Computed values

harmonic transition-state theory on rev-vdW-DF2 run on the reaction HCHO* → CH2* + O* on Ir(111) precovered with 1.9 (Cp) per nm², 1.61 nm² cell (remark: this method missed its lab check on clean surfaces' barriers; an adsorbed state may be short-lived; the layer has a lower arrangement that the search missed) finished: log10 of the reverse rate coefficient in s⁻¹ per surface site at 300 °C, for unit coverages of the reacting species = 2.8
harmonic transition-state theory on r2SCAN+rVV10//rev-vdW-DF2 run on Si₃H₈* → SiH₃SiH₂* + SiH₃* on CO-precovered (3.4 nm⁻²) Co/Si-terminated CoSi(100), 1.17 nm² cell (remark: the same calculation in rev-vdW-DF2 missed its lab check on clean surfaces' barriers; the barrier may be too low, as DFT didn't follow the whole path; the slab's lower magnetic state isn't used) finished: log10 of the reverse rate coefficient in s⁻¹ per surface site at 300 °C, for unit coverages of the reacting species = -8.7, log10(sr) at 300 °C, with sr the reactive sticking coefficient without blocking by the layer = 0.0
harmonic transition-state theory on optB88-vdW//rev-vdW-DF2 run on SiIN(CH₃)₂* → SiN(CH₃)₂* + I* on the Mo/Si-terminated (110) surface of tetragonal MoSi₂ (remark: the same calculation in rev-vdW-DF2 missed its lab check on barriers; the saddle has no imaginary mode on a rigid slab) finished: log10 of the reverse rate coefficient in s⁻¹ per surface site at 300 °C, for unit coverages of the reacting species = 12.3
harmonic transition-state theory on RPBE//rev-vdW-DF2 run on reaction Mo(C2H5)Cp2Cl* → Mo(C2H4)Cp2Cl* + H* on Mo(110) (remark: an adsorbate's ring lies on the surface, and has nearly left its metal; the barrier may be far too high, as the path may not begin at the reactant's lowest pose) finished: log10 of the reverse rate coefficient in s⁻¹ per surface site at 300 °C, for unit coverages of the reacting species = 0.1
harmonic transition-state theory on rev-vdW-DF2 run on Si₂H₆(ads) → 2 SiH₃(ads) on Ru(101̄5) with 5.9 preadsorbed Si atoms per nm², 1.35 nm² cell (remark: this method missed its lab check on clean surfaces' barriers) finished: log10 of the reverse rate coefficient in s⁻¹ per surface site at 300 °C, for unit coverages of the reacting species = -3.0, common logarithm of the reaction probability per molecule striking the surface from the gas at 300 °C = 0.0
harmonic transition-state theory on RPBE//rev-vdW-DF2 run on reaction RhO(MeCp)* → Rh(MeCp)* + O* on Rh(211) (remark: an adsorbate's ring lies on the surface, and has nearly left its metal) finished: log10 of the reverse rate coefficient in s⁻¹ per surface site at 300 °C, for unit coverages of the reacting species = 6.5
harmonic transition-state theory on RPBE//rev-vdW-DF2 run on the reaction Hf(NH2)(Cp)* + H* → Hf(NH2)* + CpH* on Hf/N-terminated HfN(100) (remark: close to its periodic image, so may depend on the cell's size; only an estimate, as no saddle converged) finished: log10 of the reverse rate coefficient in s⁻¹ per surface site at 300 °C, for unit coverages of the reacting species = 13.1
harmonic transition-state theory on RPBE//rev-vdW-DF2 run on the reaction NiCl2* → NiCl* + Cl* on Al/Ni-terminated NiAl(110) precovered with 12.8 Al per nm², 0.94 nm² cell (remark: the surface itself rearranges) finished: log10 of the reverse rate coefficient in s⁻¹ per surface site at 300 °C, for unit coverages of the reacting species = 5.8
harmonic transition-state theory on RPBE//rev-vdW-DF2 run on reaction TiCp2* + H* → Ti(Cp)* + CpH* on Si/Ti-terminated C54-TiSi2(131) (axes a < b < c) (remark: only an estimate, as no saddle converged) finished: log10 of the reverse rate coefficient in s⁻¹ per surface site at 300 °C, for unit coverages of the reacting species = 1.7
harmonic transition-state theory on rev-vdW-DF2 run on SiH₃CH₃* → CH₃* + SiH₃* on Si-terminated NbSi₂(101̄2) with 13.7 preadsorbed Si atoms/nm², 1.53 nm² cell (remark: this method missed its lab check on clean surfaces' barriers; the surface itself rearranges; the layer rearranges into a higher form than its reference, and a lower one may exist; the layer has a lower arrangement that the search missed) finished: log10 of the reverse rate coefficient in s⁻¹ per surface site at 300 °C, for unit coverages of the reacting species = -9.9
harmonic transition-state theory on optB88-vdW//rev-vdW-DF2 run on SiH₂I₂* → SiH₂I* + I*, Ni/Si-terminated NiSi(111), 1.9 Me-amd nm⁻² precoverage, 1.54 nm² cell, Me-amd: N,N'-dimethylacetamidinate (remark: the same calculation in rev-vdW-DF2 missed its lab check on clean surfaces' barriers; the layer rearranges into a higher form than its reference, and a lower one may exist; the saddle has no imaginary mode on a rigid slab; the search may have missed a lower arrangement of the layer; the barrier may be too low, as DFT didn't follow the whole path; may be too fast, as any rise to the separated fragments isn't counted) finished: log10 of the reverse rate coefficient in s⁻¹ per surface site at 300 °C, for unit coverages of the reacting species = 0.9
harmonic transition-state theory on optB88-vdW//rev-vdW-DF2 run on reaction CH* → C* + H* on Al/Cu-terminated θ-CuAl2(101) (remark: the same calculation in rev-vdW-DF2 missed its lab check on barriers; the surface itself rearranges) finished: log10 of the reverse rate coefficient in s⁻¹ per surface site at 300 °C, for unit coverages of the reacting species = 4.6